Computed values

When solid Cu(C4H2Cl6N3)2 (C4H2Cl6N3 has SMILES N=C(N=C([NH-])C(Cl)(Cl)Cl)C(Cl)(Cl)Cl) (molecular solid crystallizing in P1̄, primitive cell containing 1 formula unit) is calculated with r2SCAN+rVV10//rev-vdW-DF2 (remark: the same calculation in rev-vdW-DF2 missed its lab check on differences between like compounds; melting and decomposition are ignored; a very soft mode may overstate the entropy and pressure), the log10(p_vap/Pa) at 200 °C is -0.7.